Computed values

* cubic perovskite BiAlO3 (space group Pm-3m), started as Pm-3m: DFT-PBEsol lattice constant a 3.754 Å, density 8.914 g/cm^3, mean distance to the closest neighbouring atom 2.032 Å, closest interatomic contact involving bismuth 2.654 Å; vs experiment: BiAlO3 (perovskite, R3c): density 8.201 g/cm³ (from unit-cell volume)
* Nb4C3N (space group Pm-3m): DFT-PBEsol lattice constant a 4.431 Å, density 8.048 g/cm^3, mean distance to the closest neighbouring atom 2.216 Å
* Ni₂PdPt₃Fe₂ (space group Pmm2), -0.8% [001] uniaxial strain: DFT-PBEsol lattice constant a 3.737 Å, b-axis length 3.790 Å, lattice constant c 7.390 Å, density 14.61 g/cm^3, mean distance to the closest neighbouring atom 2.584 Å, shortest center-to-vertex distance in the Pd coordination polyhedron 2.599 Å
* VNbTa₂O₁₀ (space group Pm), +3% [100] uniaxial strain: DFT-r2SCAN lattice constant a 4.040 Å, b-axis length 3.771 Å, lattice constant c 12.60 Å, density 5.759 g/cm^3, mean distance to the closest neighbouring atom 1.822 Å, shortest center-to-vertex distance in the V coordination polyhedron 1.596 Å
* NiCoFe₂B₄ (space group Pm): DFT-PBEsol lattice constant a 5.216 Å, b-axis length 2.992 Å, lattice constant c 7.851 Å, density 7.389 g/cm^3, mean distance to the closest neighbouring atom 1.947 Å, interaxial angle β in the conventional cell 90.85 °
* GaInPAs (space group Cm): DFT-PBE lattice constant a 15.34 Å, b-axis length 4.107 Å, lattice constant c 7.172 Å, density 4.818 g/cm^3, mean distance to the closest neighbouring atom 2.489 Å, interaxial angle β in the conventional cell 117.6 °
* MoEu₃C₇ (space group Cmcm): PBE+U lattice constant a 3.879 Å, b-axis length 13.34 Å, lattice constant c 13.04 Å
* Ni₄GeSi₃ (space group Pm), +1.6% (001) biaxial strain: DFT-PBE lattice constant a 5.334 Å, b-axis length 3.429 Å, lattice constant c 5.596 Å, density 6.354 g/cm^3, mean distance to the closest neighbouring atom 2.314 Å, shortest center-to-vertex distance in the Si coordination polyhedron 2.290 Å
* SnTi₂SrS₆ (space group P4/mmm), external pressure of 4 GPa: DFT-PBEsol lattice constant a 4.629 Å, lattice constant c 9.263 Å, density 4.136 g/cm^3, mean distance to the closest neighbouring atom 2.504 Å, shortest center-to-vertex distance in the Sn coordination polyhedron 3.241 Å, maximum distance from Sn to its first-shell neighbors 3.273 Å
* AlBiPAs (space group Pmm2): DFT-PBEsol lattice constant a 4.044 Å, b-axis length 4.269 Å, lattice constant c 6.280 Å, density 5.235 g/cm^3, mean distance to the closest neighbouring atom 2.499 Å, shortest center-to-vertex distance in the P coordination polyhedron 2.371 Å
* Ga₂In₂SeTe₃ (space group Fmm2): DFT-PBE lattice constant a 6.713 Å, b-axis length 11.96 Å, lattice constant c 12.08 Å, density 5.689 g/cm^3, mean distance to the closest neighbouring atom 2.770 Å, shortest center-to-vertex distance in the Ga coordination polyhedron 2.466 Å
* MgSnO3 (space group R3m), +2% biaxial strain in the (0001) plane: rev-vdW-DF2 lattice constant a 3.333 Å, lattice constant c 22.06 Å, density 4.484 g/cm^3, mean distance to the closest neighbouring atom 2.059 Å, shortest center-to-vertex distance in the O coordination polyhedron 1.924 Å, maximum distance from O to its first-shell neighbors 2.159 Å